Simulation summary

We ran harmonic transition-state theory on r2SCAN+rVV10//rev-vdW-DF2 on the reaction Al(N(CH3)2)(iPr-amd)* → Al(N(CH3)2)* + iPr-amd* on Al/Cu-terminated η2-CuAl(001) (axes b < c < a) (iPr-amd: N,N'-diisopropylacetamidinate) (remark: the same calculation in rev-vdW-DF2 missed its lab check on barriers; the barrier may be too low, as DFT didn't follow the whole path; DFT didn't follow the whole path) and found that its log10 of the forward rate constant in s⁻¹ (200 °C) is 0.5, its log10 of the forward rate constant in s⁻¹ (300 °C) is 2.6, its log10 of the forward rate constant in s⁻¹ (400 °C) is 4.0 and its log10 of the backward rate constant in s⁻¹ (300 °C, per site at unit coverages) is 1.7.

When the Al-N pair (Al_{Sn}–N_{O}) in rutile tin(IV) oxide (charge -1, spin 1/2, about C2v symmetry, nucleus: O with 3 Sn at 2.04 to 2.09 Å, 2.74 Å from the atom with the most spin) is calculated with r2SCAN on HSE06 geometries (remark: in a test radical the isotropic part was over 25% off the all-electron value), the isotropic ¹⁷O hyperfine coupling a is 7.47 MHz and the axial ¹⁷O hyperfine coupling b (A∥ = a + 2b) is -1.27 MHz.

We ran rev-vdW-DF2 on an ordered monolayer of the thiol C11H22S (R-SH → RS* + H*, R = undec-10-enyl, H* on a surface anion) on bare GaN(10-10) (remark: this kind of calculation missed its lab check) and found that its packing density with the lowest energy per molecule (out of 2.43, 3.04 and 4.06) is 3.04 molecules/nm².

We ran LC-ωPBE-D3(BJ)/SMD//B3LYP-D4 on the aqueous cleavage of the Ge-Si bond of GeH2(SiH3)-SiH3 (a cluster model of SiGe) by water (1 further explicit water, in pure water, direct path with no adduct) (remark: this method missed its lab check) and found that its Gibbs energy of the reactant complex relative to the separated reactants (25 °C) is 17.0 kJ/mol, its Gibbs energy of the transition state relative to the separated reactants (Ge-O forms, Ge-Si breaks and H transfer, 25 °C) is 222.7 kJ/mol and its Gibbs energy of the product complex relative to the separated reactants (25 °C) is 33.8 kJ/mol.